Simulation summary

Sc3CoAl5 [Amm2], neutral native cobalt interstitial (Co_i), 36-atom host supercell / DFT-r2SCAN / largest shift of a host atom: 0.406 Å
Sr2Ag2NiO2Se2 [I4/mmm], neutral native strontium interstitial (Sr_i), 36-atom host supercell / DFT-PBEsol (remark: doubtful) / largest shift of a host atom: 1.693 Å
Sr2OsH6 [Fm-3m], neutral native osmium interstitial (Os_i), 72-atom host supercell / DFT-r2SCAN / largest shift of a host atom: 0.180 Å
Ti4Fe5Al [P4/mmm], neutral aluminum vacancy (V_Al), 40-atom host supercell / DFT-r2SCAN / largest shift of a host atom: 0.142 Å
NbCl3Br [C2/m], neutral interstitial xenon (Xe_i), 30-atom host supercell / r2SCAN+D3(BJ) / largest shift of a host atom: 1.138 Å
ZrTiSi [P4/nmm], neutral interstitial nitrogen (N_i), 24-atom host supercell / DFT-r2SCAN / largest shift of a host atom: 0.052 Å
CuIn2Bi2 [C2/c], neutral native indium interstitial (In_i), 30-atom host supercell / DFT-r2SCAN / largest shift of a host atom: 2.259 Å
Zn5S4Te [I-4], neutral H interstitial, 30-atom cell / DFT-r2SCAN / largest shift of a host atom: 0.186 Å
BaPbHf2O6 [Amm2], neutral native barium interstitial (Ba_i), 30-atom host supercell / DFT-HSE06 / largest shift of a host atom: 2.864 Å
RbKCa₂Sb₂ [P4mm, No. 99], neutral Rb-on-K antisite defect, periodic cell with 24 atoms / DFT-r2SCAN / largest shift of a host atom: 0.042 Å
Tl2MnGeCl6 [R-3], neutral native chlorine interstitial (Cl_i), 30-atom host supercell / DFT-r2SCAN (remark: not the ground state) / largest shift of a host atom: 1.211 Å
Cs2PbSn2Te4 [C2/m], neutral native lead interstitial (Pb_i), 27-atom host supercell / DFT-HSE06 / largest shift of a host atom: 1.389 Å